Simulation summary

We ran r²SCAN+rVV10 on Sr$_{2}$CaPbO (strontium calcium lead oxide) in P4/mmm (remark: with spin-orbit coupling) and found that its decomposition energy ΔE$_{d}$ (compound minus competing phases) is 34 meV/atom.

We ran r²SCAN+U on V$_{3}$Tc$_{2}$O$_{10}$ (vanadium technetium oxide) in P4$_{2}$/mnm and found that its decomposition energy ΔE$_{d}$ (compound minus competing phases) is 2 meV/atom.